DFT results

According to r2SCAN, a Nb(Mo)× center (next to 8 Mo) in Ti₂NbMo₅ (I4/mmm) (calculated in a cell of 32 atoms) has a mean radial displacement of the defect's first coordination shell (positive outward) of 0.032 Å and a maximum change in position of a host atom of 0.032 Å.
According to r2SCAN, a Rh(Co) center (site 2 of 3) in Ti₃IrCo₂ (P-3m1) (1 in every 12 substituted) has a substitution energy E_sub of -0.7 eV.
At the WC level, Ga₈PAs₆Sb (Cm) shows a calculated occupied-unoccupied gap of 0.079 eV.
According to rVV10, TaWV₂S₈ (Pmm2) has a lattice constant a of 3.259 Å, a unit-cell edge length b of 12.20 Å and a cell length c of 5.648 Å.
According to HSE06, Cs₃Au₂Br (P4/mmm) has a calculated lowest direct band-gap energy E_dir of 2.688 eV.
According to r2SCAN, the (001) surface of Sr4Ag (I4/m) (6.0 Å film) (remark: doubtful) has a density of electronic states g(E) within roughly 0.2 eV on either side of the Fermi level of 1.111 states/eV per atom.
At the PBEsol level, a neutral Ba vacancy (next to 3 Rh) in Ba8Rh3Ag (R-3m) (24-atom cell) shows a density of electronic states g(E) within roughly 0.4 eV on either side of the Fermi level of 0.683 states/eV per atom.
At the r2SCAN level, Pt4NiCo5 (Cmmm) shows a magnetic moment per atom of 1.2 μB per atom.
According to r2SCAN, a v(Te)× center (next to 3 Hg and 1 Zn) in HgZn₃STe₃ (P3m1) (32-atom supercell, referenced to the pure elements) has a formation energy of 1.0 eV.
At the HSE06 level, the YHf₂Zr₃N₆(100) surface (C2/m) (13.7 Å thin film) shows a density of electronic states g(E) within roughly 0.2 eV on either side of the Fermi level of 0.227 states/eV per atom.
At the r2SCAN level, Ni5PtAl2 (I4/mmm) shows a V/N of 12 Å³ per atom.
At the HSE06+D3(BJ) level, BiSb₃S₂Se₄ (Pm) shows a calculated band gap of 0.9 eV.
At the r2SCAN level, Pb substituting for Sn (next to 4 Si) in Sn3Ge3Si2 (Pmm2) (1 in 12) shows a substitution energy E_sub of 0.6 eV.
According to HSEsol, the MgAu₇Al₂(110) surface (I4/mmm) (8.5 Å thin film) has a calculated band gap of 0.0 eV.
According to PBEsol, IrCoRhAl4 (Amm2) has a density of electronic states g(E) within roughly 0.4 eV on either side of the Fermi level of 0.422 states/eV per atom, a GH of 87.00 GPa, a VRH-averaged elastic modulus E of 224.1 GPa, an ω_max(Γ) of the simulation cell of 404.0 1/cm, a mixing enthalpy with respect to Cmmm IrRh₂Al₄ and Cmmm IrCo₂Al₄ of 5.672 meV/atom and a Voigt-Reuss-Hill Poisson ratio ν_VRH of 0.288.
According to HISS, InBi₄Te₇ (P-3m1) has a density of electronic states g(E) within roughly 0.4 eV on either side of the Fermi level of 0.189 states/eV per atom.
At the SOGGA level, Pd substituting for Cu in Ni4Cu4Zn (I4/mmm) (1 in 12) shows a density of electronic states g(E) within roughly 0.4 eV on either side of the Fermi level of 1.069 states/eV per atom.
At the r2SCAN level, Pb₄STeSe₂ (P2₁/m) shows a ΔEf of -0.6 eV per atom.
According to PBEsol, a v(Tl)× center (site 2 of 2) in FrTl₃I₄ (Cmmm) (calculated in a cell of 32 atoms) has a calculated widest DOS gap near the Fermi level EF of 2.490 eV and a calculated occupied-unoccupied gap of 0.000 eV.
At the PBEsol level, Ru substituting for Rh in RhPd2 (I4/mmm) (1 in 9) (remark: doubtful) shows a net μ_spin per cell of 7.122 Bohr magnetons.
According to PET-OMat-S+D3(BJ) (machine-learned potential), Ag₆Ga₄Al₂Se₉S₃ (P1) has a bulk modulus B0 of 43 GPa.
According to PET-MAD-S 1.6 (machine-learned potential), MgCd₃SSe₃ (Cm) has a frequency of the lowest Γ-point optical mode (negative values denote imaginary frequencies) of 40.39 1/cm.
According to r2SCAN, the Ti₂Ni(100) surface (I4/mmm) (13.4 Å thin film) has a ⟨dNN⟩ of 2.522 Å, a distance between the top and bottom atomic planes of the slab of 11.88 Å and a minimum interatomic distance of 2.432 Å.
At the r2SCAN+D3(BJ) level, a neutral W vacancy (next to 6 S) in WSTe (P-6m2) (24-atom cell) (remark: doubtful: the moment doesn't fit the electron count, so bands are partly filled on this k-mesh) shows a net μ_spin per cell of 1.385 Bohr magnetons and a largest single-site spin moment (m_max) of 0.117 Bohr magnetons.